Simulation summary

r²SCAN gives HfTa6Mo2 (C2/m) (remark: metallic, and in good metals electrons carry most of the heat) a Pugh's ductility index (B/G) of 2.68, a longitudinal wave velocity of 4.43 km s⁻¹, a transverse acoustic velocity of 2.21 km s⁻¹, an average acoustic velocity of 2.48 km s⁻¹, a Debye temperature of 283 K and a κL,min of 0.72 W/mK.
r²SCAN predicts that Na₂Mg(SO₄)₂·4H₂O (P2₁/c, #14) has a Pugh's ductility index (B/G) of 1.66, a longitudinal wave velocity of 5.48 km s⁻¹, a transverse acoustic velocity of 3.17 km s⁻¹, an average acoustic velocity of 3.51 km s⁻¹, a Debye temperature of 489 K and a κL,min of 1.4 W/mK.
r²SCAN+U predicts that KO₈V₄ (C2/m, #12) has a Pugh's ductility index (B/G) of 2.59, a longitudinal wave velocity of 7.23 km s⁻¹, a transverse acoustic velocity of 3.65 km s⁻¹, an average acoustic velocity of 4.09 km s⁻¹, a Debye temperature of 544 K and a κL,min of 1.6 W/mK.
r²SCAN predicts that BaSrAl4O8 (Imm2) has a Pugh's ductility index (B/G) of 1.72, a longitudinal wave velocity of 6.40 km s⁻¹, a transverse acoustic velocity of 3.66 km s⁻¹, an average acoustic velocity of 4.07 km s⁻¹, a Debye temperature of 505 K and a κL,min of 1.3 W/mK.
r²SCAN predicts that langasite-type catangasite has a Pugh's ductility index (B/G) of 2.74, a longitudinal wave velocity of 6.01 km s⁻¹, a transverse acoustic velocity of 2.98 km s⁻¹, an average acoustic velocity of 3.34 km s⁻¹, a Debye temperature of 431 K and a κL,min of 1.2 W/mK.
r²SCAN gives Ni₃RhSi₂ (Pmc2₁, #26) (remark: metallic, and in good metals electrons carry most of the heat) a Pugh's ductility index (B/G) of 2.86, a longitudinal wave velocity of 6.39 km s⁻¹, a transverse acoustic velocity of 3.12 km s⁻¹, an average acoustic velocity of 3.51 km s⁻¹, a Debye temperature of 463 K and a κL,min of 1.4 W/mK.
r²SCAN predicts that Co₄Y₅ (C2/m, #12) (remark: metallic, and in good metals electrons carry most of the heat) has a Pugh's ductility index (B/G) of 3.05, a longitudinal wave velocity of 3.89 km s⁻¹, a transverse acoustic velocity of 1.86 km s⁻¹, an average acoustic velocity of 2.09 km s⁻¹, a Debye temperature of 222 K and a κL,min of 0.54 W/mK.
r²SCAN+U gives Ba₂NbO₆V (I4/mmm, #139) a Pugh's ductility index (B/G) of 1.65, a longitudinal wave velocity of 6.81 km s⁻¹, a transverse acoustic velocity of 3.94 km s⁻¹, an average acoustic velocity of 4.37 km s⁻¹, a Debye temperature of 550 K and a κL,min of 1.5 W/mK.